First-principles data

| compound | symmetry | case | theory | remark | result |
|---|---|---|---|---|---|
| BaIrSO | P21/m | - | vdW-DF-cx | - | DOS near EF (about ±0.4 eV) 0.377 states/eV per atom |
| H₆AlO₄I | C2/c | substitutional Se on the I site (Se_I), 1 in 4 | HSE06 | - | substitutional energy 2.25 eV |
| GaSi₃C₃N | Pm | - | HSE06 | - | calculated maximum bandgap in the neighbourhood of the Fermi energy 3.616 eV; calculated energy of the lowest unoccupied state relative to the highest occupied state 3.616 eV |
| Sr₂Pd₃P₃ | Immm | substitutional Ca on the Sr site (Ca_Sr) (next to 6 P and 8 Pd), 12.5% Ca | AM05 | - | DOS near EF (about ±0.4 eV) 0.384 states/eV per atom |
| BaPd₂Ge | R3̄m | - | r2SCAN | - | DOS near EF (about ±0.2 eV) 0.572 states/eV per atom; mean Fermi velocity ⟨vF⟩ 5.890 10⁵ m/s |
| NaPSe₃ | C2/m | (010) surface plane, 7.7 Å film | HSE06 | - | mean nearest-neighbor separation 2.318 Å; slab thickness d between the centres of the outermost atoms 7.343 Å; closest atom–atom distance 2.111 Å |
| SiTe2 | P41212 | - | PET-MAD-S 1.6+D3(BJ) (machine-learned potential) | - | formation energy per atom -0.03 eV per atom |
| TiW₂Mn | P4/nmm | substitutional Mo on the Mn site (Mo_Mn), 25% Mo | r2SCAN | - | a 4.376 Å; cell length c 6.219 Å; mean dopant-site bond length (CN = 8) 2.667 Å; relative variation of the volume per atom 2.085 % |
| SnSi₄C | Imm2 | neutral Si-on-C antisite (Si_C), 30-atom cell, from the pure elements | r2SCAN | - | energy of formation -1.63 eV |
| BaAu₃Si | P2₁/m | substitutional As on the Si site (As_Si), 1 in 6 | PBEsol | - | a 4.574 Å; b 9.091 Å; cell length c 5.300 Å; mean dopant-site bond length (CN = 6) 2.689 Å; relative variation of the volume per atom 0.388 % |
| Cd₃S₂Te | Imm2 | (010) surface plane, 6.4 Å film | r2SCAN | - | conduction band minimum below the vacuum level 3.86 eV |
| Pd2Cu13 | P-1 | Ag substituting for Pd, 1 in 4 | r2SCAN | - | substitutional energy 0.78 eV |
| WPt₅Cu₄ | P4/mmm | (101) surface plane, 10.9 Å film | HSE06 | - | DOS near EF (about ±0.2 eV) 0.434 states/eV per atom |
| Ga₆Te₃S₂ | C2/m | - | r2SCAN | - | DOS near EF (about ±0.4 eV) 0.320 states/eV per atom |
| Zr₂Rh₂In | P4/mbm | (100) surface plane, 11.2 Å film | r2SCAN | - | DOS near EF (about ±0.2 eV) 0.514 states/eV per atom |
| Ti₆Bi₂As | P31m | neutral Bi vacancy (V_Bi), 27-atom cell | PBEsol | - | DOS near EF (about ±0.4 eV) 1.002 states/eV per atom |
| NiSe2 | P-3m1 | - | LDA | - | DOS near EF (about ±0.2 eV) 0.464 states/eV per atom; mean Fermi velocity ⟨vF⟩ 5.563 10⁵ m/s |
| SrFe₂OSe₂ | Pmmn | substitutional Ba on the Sr site (Ba_Sr), 1 in 4 | PBEsol | not the ground state; doubtful: the moment doesn't fit the electron count, so bands are partly filled on this k-mesh | net spin magnetic moment per cell 28.62 μB; max. atomic spin moment ms 2.915 μB |
| Au₃F₈ | P2₁/c | - | rVV10 | - | DOS near EF (about ±0.4 eV) 0.274 states/eV per atom |
| KPtF₆ | R3̄m | (112̄0) surface plane, 7.6 Å film | SOGGA | - | calculated bandgap 0.00 eV |
| Pt₃NiCuAl₇ | Amm2 | neutral Ni-on-Pt antisite (Ni_Pt) (next to 7 Al and 1 Ni), 24-atom cell, from the pure elements | WC | doubtful: it includes the strain energy of another functional's geometry | energy of formation 1.20 eV |
| matlockite-type BaFI | - | substitutional S on the F site (S_F), 1 in 8 | LDA | - | calculated maximum bandgap in the neighbourhood of the Fermi energy 2.992 eV; calculated energy of the lowest unoccupied state relative to the highest occupied state 0.000 eV |
| La3Zn8In3 | C2/m | Ga substituting for In (8-fold site), 1 in 6 | BEEF-vdW | - | DOS near EF (about ±0.4 eV) 0.557 states/eV per atom |
| SrCaMgAsSb | Cmc21 | - | HLE16 | - | effective mass of electrons 0.40 mₑ |